First-principles data

Formula	Symmetry	Case	Theory	Remark	Result
tetragonal Sn8PbBe7As16	I-4	-	r²SCANh	-	cell volume per atom 23.2 Å³ per atom
iota-phase Ce7O12	-	-	r2SCAN	-	calculated VBM–CBM gap 0.00 eV
YUTe6	Amm2	-	r²SCAN+rVV10	the magnetic order is undecided	max. atomic moment 2.55 Bohr magnetons; saturation magnetisation μ_0M_s 0.12 T; absolute value of the spin polarization at EF 52 %
Sc5Se6	C2/m	-	r²SCAN+rVV10	-	net magnetic moment μ 0.00 μ_B/atom
trigonal Al2Ir3Ti	P-3m1	-	r2SCAN	-	heat of formation -1.01 eV/atom
tetragonal Ga5AuU	P4/mmm	-	r2SCAN	-	cell volume per atom 19.1 Å³ per atom
cubic N2H8TiCl6	Fm-3m	-	r²SCAN+rVV10	-	cell volume per atom 13.6 Å³ per atom
monoclinic CuSr11Ba24O36 (100)	Pm	-	r2SCAN	may be polar	γ_surf 0.47 J m⁻²
tetragonal GaCuTe2	P-4m2	-	HSE06	-	cell volume per atom 27.6 Å³ per atom
orthorhombic WYC2	Pnma	-	r2SCAN	-	ρ 9.46 g cm⁻³; energy relative to competing phases 7 meV/atom; atomisation energy per atom 7.22 eV/atom; D(EF) 0.28 per eV per atom
monoclinic Ge3SbTe6 (10-1)	P21/m	-	r²SCAN+rVV10	-	γ_surf 0.25 J m⁻²
KLiF2	C2/c	-	r²SCAN+rVV10	-	cell volume per atom 13.8 Å³ per atom
Ba2Sb2O7	Imma	-	r2SCAN	-	ρ 6.42 g cm⁻³; energy relative to competing phases 19 meV/atom; atomisation energy per atom 4.88 eV/atom
triclinic HfBi5Ag18Se18	P1	-	r²SCAN+rVV10	-	heat of formation -0.24 eV/atom
orthorhombic AuY2Ge	Amm2	-	r2SCAN	-	heat of formation -0.99 eV/atom
monoclinic TaDySr2O6	P21/c	-	HSE06	4f levels left out	calculated VBM–CBM gap 5.48 eV
orthorhombic ordered Mg0.8Cd0.2Se	Cmc21	-	HSE06	-	calculated VBM–CBM gap 3.11 eV
TlAuBr4	C2/c	(111) surface	r²SCAN+rVV10	-	γ_surf 0.17 J m⁻²
hexagonal Pb3Sc5 (0001)	P63/mcm	-	r2SCAN	-	vacuum work function 2.94 eV
monoclinic CdAg2SiTeSe3	Cm	substitutional Co on the Si site (Co_Si)	the study of a defect (r²SCAN+rVV10, against HSE06's band edges)	-	ΔEf of the defect at midgap under optimal growth conditions for its formation 0.92 eV
orthorhombic Bi6In2Ba5 (110)	Pbam	-	r²SCAN+rVV10	-	vacuum work function 3.49 eV
Sc4C2S	R-3m	-	r²SCAN+rVV10	-	calculated VBM–CBM gap 0.00 eV
monoclinic Sn2Zn2AsP3 (310)	C2	-	r2SCAN	may be polar	γ_surf 0.88 J m⁻²
rhombohedral Y2CS (10-14)	R-3m	-	r2SCAN	-	EA (semi-local DFT) 3.50 eV; ionization potential (semilocal DFT) 3.63 eV
orthorhombic CdHg4Se4S	Imm2	-	r2SCAN	-	bulk modulus B 52 GPa
monoclinic ScBiO4	P2/c	-	QSGW with the vertex	-	vertex-corrected QSGW band gap 3.28 eV; minimum direct band gap from QSGW with vertex corrections 3.33 eV
orthorhombic Ga16Mo7O48S	Fmmm	-	r²SCANh	-	calculated Eg (with SOC) 1.74 eV; ρ 5.94 g cm⁻³; energy relative to competing phases 127 meV/atom
orthorhombic Au4Ba3Sb4 (121)	Immm	-	r²SCAN+rVV10	-	vacuum work function 3.51 eV
Ag16InGa7B8Se32	I-4	(110) surface	r2SCAN	-	γ_surf 0.29 J m⁻²
orthorhombic IrVHf	Cmcm	-	r2SCAN	the magnetic order is undecided	net magnetic moment μ 0.00 μ_B/atom
orthorhombic PtSc2Si	Amm2	-	r2SCAN	-	heat of formation -1.09 eV/atom
triclinic WTa12Bi3O36	P1	-	r2SCAN	-	bulk modulus B 95 GPa